Q: What does WC give for tetragonal hafnium titanium antimonide (Hf2TiSb) [No. 123] (remark: doubtful: it includes the strain energy of another functional's geometry)?
A: The formation energy per atom is -0.30 eV atom⁻¹.